Calculations on a C atom (bonded to H and 2 C, and to 2 Mo of the surface; C-C 1.52 Å, C-surface Mo 2.36 to 2.41 Å) of intact adsorbed CoCp2 on pristine Mo(110) (adsorbed at a surface density of 0.89 × 10¹⁴ per cm²) with r2SCAN ΔSCF on r2SCAN+rVV10 geometries (remark: not checked against measurements; partly dissociated, with a bond stretched by over 18%) yield a XPS chemical shift of C 1s vs. C bonded to 4 H in CH4(g) (adsorbate-free surface work function added) of -1.81 eV, a C 1s binding-energy shift excluding final-state relaxation, with the pre-adsorption surface work function added (reference: C bonded to 4 H in gas-phase CH4) of 2.55 eV and a final-state (FS) term of the C 1s CLS (ref. C bound to 4 H in CH4 gas, adsorbate-free surface WF added) of -4.36 eV.
With PBEsol ΔSCF on r2SCAN+rVV10 geometries, we obtain for a C atom (bonded to H, 2 C and Pt; one of 4 alike) of intact adsorbed Pt(MeCp)Me3 on clean monoclinic HfO2(-111) slab (adsorbed at a surface density of 0.76 × 10¹⁴ per cm²) (remark: not checked against measurements) a core-level C 1s binding-energy shift (relative to C bonded to H, 2 C and Pt in gaseous Pt(MeCp)Me3, a mean over 4 such atoms) of -0.07 eV.
With PBEsol ΔSCF on r2SCAN+rVV10 geometries, we obtain for a C atom (in a molecule with no bond to the surface; bonded to O and Co; one of 6 alike) of intact adsorbed dicobalt hexacarbonyl tert-butylacetylene on OH-terminated α-cristobalite SiO2(101) bearing 4.9 single Si–OH groups per square nanometer (adsorbed at a surface density of 0.61 × 10¹⁴ per cm²) (remark: not checked against measurements; less sure, as electrons probably drifted into a level that the hole pulls down) a core-level C 1s binding-energy shift (relative to C bonded to O and Co in gaseous CCTBA, a mean over 6 such atoms) of -0.40 eV.
With PBEsol ΔSCF on r2SCAN+rVV10 geometries, we obtain for a C atom (in C9H24NO3Si, which has no bond to the surface; bonded to 2 H, O and C; 3.9 Å above the adsorbate-free surface's top heavy atom) of reacted (3-aminopropyl)triethoxysilane (turned into C9H24NO3Si (with H from the slab, with no bond to the surface)) on Ru(0001), with a full layer of H in fcc hollows (coverage 0.63 per nm²) (remark: not checked against measurements; other products may be lower; the hole is probably overscreened in this small cell) a core-level C 1s binding-energy shift (relative to C bonded to 2 H, O and C in gaseous APTES, after adding the adsorbate-free surface's work function) of -0.24 eV.
Calculations on a C atom (in C5H16NSi, which has no bond to the surface; bonded to 3 H and Si; C-Si 1.87 Å) of reacted SiMe3(NMe2) (turned into C5H16NSi (with H from the slab, with no bond to the surface)) on GaN(0001) with 75% OH and 25% H2O on the top-layer Ga sites (adsorbed at a surface density of 0.95 × 10¹⁴ per cm²) with r2SCAN ΔSCF on r2SCAN+rVV10 geometries (remark: not checked against measurements; the slab has an unscreened polarization field; the surface is metastable, as it has a lower form; other products may be lower) yield a ΔBE(C 1s) vs. C bonded to 3 H and 1 Si in Me3SiNMe2(g) of 1.07 eV, a C 1s BE shift (initial-state only, vs. C bound to 3 H and Si in TMSDMA gas) of 1.86 eV and a final-state contribution to the C 1s core-level shift relative to C bonded to 3 H and Si in gas-phase SiMe3(NMe2) of -0.79 eV.
Calculations on a C atom (in a molecule with no bond to the surface; bonded to 3 H and N; C-N 1.45 Å; one of 2 alike) of intact adsorbed Ta(NMe2)5 on pristine NiAl (110) facet (adsorbed at a surface density of 1.08 × 10¹⁴ per cm²) with PBEsol ΔSCF on r2SCAN+rVV10 geometries (remark: not checked against measurements; the hole is probably overscreened in this small cell; a charge-transfer final state, so the main line may lie higher) yield a C 1s BE shift (adsorbate-free surface WF added, ref. C bonded to 3 H and N in PDMAT gas) of 0.60 eV.
With PBEsol ΔSCF on r2SCAN+rVV10 geometries, we obtain for a C atom (in CH2Al; bonded to 2 H and Al) of the adsorbed product of the step O-AlMe2* → O-Al(CH2)* + CH4 (earlier: AlMe3 monomer binds at O-H and loses Me as CH4) on hydroxyl-covered (0001) face of alpha-Al2O3 bearing 15.3 bridged OH groups per square nanometre (adsorbed at a surface density of 0.73 × 10¹⁴ per cm²) (remark: not checked against measurements; the product may have lower forms) a C 1s CLS (reference: C bonded to 3 H and Al in TMAl gas) of -4.64 eV.
Calculations on a C atom (bonded to 3 H and N; one of 4 alike) of intact adsorbed SiMe2(NMe2)2 on clean β-Ga2O3(010) slab (adsorbed at a surface density of 0.73 × 10¹⁴ per cm²) with r2SCAN ΔSCF on r2SCAN+rVV10 geometries (remark: not checked against measurements; the surface is metastable, as it has a lower form; at best metastable, as a reacted form is lower) yield a C 1s core-level shift with respect to C bound to 3 H and N in gaseous bis(dimethylamino)dimethylsilane of 1.01 eV, an initial-state contribution to the C 1s core-level shift relative to C bonded to 3 H and N in gas-phase SiMe2(NMe2)2 of 2.19 eV and a final-state term of the C 1s CLS vs C bonded to 3 H and N in SiMe2(NMe2)2(g) of -1.18 eV.
Calculations on a C atom (in C2H5; bonded to 3 H and C) of the adsorbed product of the step AlEt3 → AlEt2* + Et* on pristine TiN (100) facet (adsorbed at a surface density of 0.86 × 10¹⁴ per cm²) with PBEsol ΔSCF on r2SCAN+rVV10 geometries (remark: not checked against measurements; the product may have lower forms) yield a core-level C 1s binding-energy shift (relative to C bonded to 3 H and C in gaseous AlEt3, after adding the adsorbate-free surface's work function) of -2.55 eV.
With HSE06 ΔSCF on r2SCAN+rVV10 geometries, we obtain for a C atom (in C6H16NSi; bonded to 3 H and C; one of 4 alike) of reacted SiH3(NiPr2) (split into C6H16NSi (on Si) and H (on Si)) on unpassivated silicon (100) in the p(2×2) tilted-dimer structure (adsorbed at a surface density of 0.85 × 10¹⁴ per cm²) (remark: not checked against measurements; other products may be lower) a C 1s core-level shift (CLS) from the line of C with bonds to 3 H and to C in gas-phase SiH3(NiPr2) of 0.20 eV.
Calculations on a C atom (bonded to 3 H and Ga; C-Ga 2.00 Å; one of 2 alike) of intact adsorbed GaMe3 on OH-terminated m-ZrO2(-111) (4.5 bridging OH nm⁻²) (adsorbed at a surface density of 0.75 × 10¹⁴ per cm²) with HSE06 ΔSCF on r2SCAN+rVV10 geometries (remark: not checked against measurements; a bond of the surface opens) yield a ΔE_B(C 1s) relative to gas-phase TMGa (C bound to 3 H and Ga) of -1.73 eV.
With r2SCAN ΔSCF on r2SCAN+rVV10 geometries, we obtain for a C atom (in C9H9O3Ru; bonded to 2 H and C, and to Pt of the surface) of the adsorbed product of the step Ru(dmbd)(CO)3 → C9H9O3Ru* + H* (Ru(dmbd)(CO)3 dissociates at a C-H bond of one of the diene's methyls; dmbd = 2,3-dimethylbutadiene) on (2×2)-O_fcc/Pt(111) at θ_O = 0.25 (adsorbed at a surface density of 0.94 × 10¹⁴ per cm²) (remark: not checked against measurements; the program warned about the relaxation's electronic state; the product may have lower forms) a core-level C 1s binding-energy shift (relative to C bonded to 2 H, C and Ru in gaseous Ru(dmbd)(CO)3, after adding the adsorbate-free surface's work function) of -0.73 eV, an initial-state part of the C 1s shift (relative to C bonded to 2 H, C and Ru in gaseous Ru(dmbd)(CO)3, after adding the adsorbate-free surface's work function) of 1.45 eV and a final-state (screening) part of the C 1s shift (relative to C bonded to 2 H, C and Ru in gaseous Ru(dmbd)(CO)3, after adding the adsorbate-free surface's work function) of -2.18 eV.